Computed values

luzonite Cu₃AsS₄, cobalt substitutional on copper (site 1 of 2), on 1 of 15 sublattice sites
functional: DFT (LDA)
density of states within about 0.4 eV of the Fermi level: 0.375 states/eV per atom

HfTiGe (P4/nmm, No. 129), neutral antisite titanium on the germanium sublattice, supercell size: 24 atoms
functional: SCAN+rVV10
density of states within about 0.4 eV of the Fermi level: 0.797 states/eV per atom